First-principles data

Q: What does r2SCAN+D3(BJ) give for a two-dimensional crystal of WMoS₂Te₂ (Cm) (layer count 1)?
A: The enthalpy of formation is -0.49 eV/atom.

Task: estimate the DFT-r2SCAN result for MnFe2Pd2Ni7 (Pm) (remark: doubtful: it includes the strain energy of another functional's geometry).
Answer: enthalpy of formation -0.15 eV/atom